First-principles data

compound	symmetry	case	functional	remark	result
Ge-I	-	defect pair of a substitutional silicon atom and an oxygen interstitial, at the experimental lattice parameters, charge state 0	r²SCAN	such values missed their lab check; one k-point can split like atoms by about 0.3 eV	initial-state Ge 2p ΔBE referenced to the defect-free host (1 atom, distance to defect center 2.5 Å, algebraic minimum over 2 nonequivalent sites at that distance) -0.30 eV; Ge 2p BE(defective) − BE(pristine), initial state only, single atom, higher-valued of 2 kinds of site at 2.5 Å from the defect centre -0.06 eV; Ge 2p ΔBE (initial state, defective minus perfect crystal, 2-atom average at 2.8 Å from the defect center) -0.21 eV; ΔE$_{B}$(Ge 2p) w.r.t. perfect bulk (initial-state approx., 1 atom, 3.7 Å from defect center) 0.05 eV; average initial-state Ge 2p core-level shift (CLS, binding-energy scale) from pristine bulk for 2 atoms in the shell 3.8 Å from the defect center, lower in value of the shell's 2 environments -0.14 eV; Ge 2p BE(defective) − BE(pristine), initial state only, single atom, higher-valued of 2 kinds of site at 3.8 Å from the defect centre 0.04 eV
zinc blende Si$_{0.5}$Ge$_{0.5}$	F$\bar{4}$3m	substitutional nitrogen on the silicon site, +1 charge state in the ordered alloy	r²SCAN	such values missed their lab check; one k-point can split like atoms by about 0.3 eV	Ge 2p ΔBE (initial state, defective minus perfect crystal, 4-atom average at 2.1 Å from the defect center) 1.19 eV